First-principles data

With PBEsol + Landauer transport, we obtain for Cu at the [1-10]-tilt Σ3 (111) symmetric grain boundary in bcc Mo (substitutional at Mo site, 1.45 solute atoms/nm²) (remark: the same calculation in r2SCAN missed its lab check on pure metals' clean boundaries; may not be converged) a change in specific resistance relative to the clean grain boundary of -0.006 fΩ m², a specific resistance of 0.766 fΩ m², a 1 − T̄ (T̄ = mean electron transmission probability) of 49.0 % and a Landauer conductance per unit cross-sectional area of 0.6391 ×10¹⁵ S/m². Calculations on Ag at the Σ5 (210)[001] symmetric tilt grain boundary in fcc Rh (substituting for Rh, 1.24 solute atoms per nm²) with PBEsol + Landauer transport (remark: the same calculation in r2SCAN missed its lab check on pure metals' clean boundaries; may not be converged) yield a change in specific resistance relative to the clean grain boundary of 0.040 fΩ m², a specific resistance of 0.357 fΩ m², a 1 − T̄ (T̄ = mean electron transmission probability) of 45.5 % and a Landauer conductance per unit cross-sectional area of 1.275 ×10¹⁵ S/m². With r2SCAN + Landauer transport, we obtain for P at the (10-11)[1-210] symmetric tilt grain boundary in hcp Ru (substituting for Ru, 2.53 solute atoms per nm²) (remark: this method missed its lab check on pure metals' clean boundaries; may not be converged) a change in specific resistance relative to the clean grain boundary of 0.253 fΩ m², a specific resistance of 0.537 fΩ m², a 1 − T̄ (T̄ = mean electron transmission probability) of 46.6 % and a Landauer conductance per unit cross-sectional area of 0.8667 ×10¹⁵ S/m². Calculations on Σ3 (111)[1-10] symmetric tilt grain boundary of CsCl-structured NiAl with substitutional Mn on Ni sites (1.76 solutes per nm² of boundary) with r2SCAN + Landauer transport (remark: this method missed its lab check on pure metals' clean boundaries; what a magnetic solute adds depends strongly on the functional; may not be converged) yield a change in specific resistance relative to the clean grain boundary of 0.167 fΩ m², a specific resistance of 0.866 fΩ m², a 1 − T̄ (T̄ = mean electron transmission probability) of 48.3 % and a Landauer conductance per unit cross-sectional area of 0.5581 ×10¹⁵ S/m². Calculations on interstitial C impurity at an asymmetric Σ27 grain boundary in fcc Cu, (1 -4 1)/(-11 -4 5), misorientation 35.4° (position 2 in the MLIP stability order of 65 sites (most stable = 1), coverage of 1.23 solute atoms per nm²) with PBEsol + Landauer transport (remark: the same calculation in r2SCAN missed its lab check on pure metals' clean boundaries) yield a change in specific resistance relative to the clean grain boundary of 0.132 fΩ m², a specific resistance of 0.300 fΩ m², a 1 − T̄ (T̄ = mean electron transmission probability) of 25.4 % and a Landauer conductance per unit cross-sectional area of 0.8459 ×10¹⁵ S/m². Calculations on chlorine replacing ruthenium at a Σ5 (310)[001] symmetrical tilt boundary in CsCl-structured RuAl (3.55 solutes per nm² of boundary) with LAK + Landauer transport (remark: the same calculation in r2SCAN missed its lab check on pure metals' clean boundaries) yield a change in specific resistance relative to the clean grain boundary of 0.12 fΩ m², a specific resistance of 2.67 fΩ m², a 1 − T̄ (T̄ = mean electron transmission probability) of 77.7 % and a Landauer conductance per unit cross-sectional area of 0.2903 ×10¹⁵ S/m². Calculations on F at the symmetric Σ11 (113)[1-10] tilt GB in face-centered cubic Ir (substitutional at Ir site, 8.16 solute atoms/nm²) with LAK + Landauer transport (remark: the same calculation in r2SCAN missed its lab check on pure metals' clean boundaries; the solute changed the boundary's structure) yield a change in specific resistance relative to the clean grain boundary of 0.669 fΩ m², a specific resistance of 0.969 fΩ m², a 1 − T̄ (T̄ = mean electron transmission probability) of 66.0 % and a Landauer conductance per unit cross-sectional area of 0.6806 ×10¹⁵ S/m².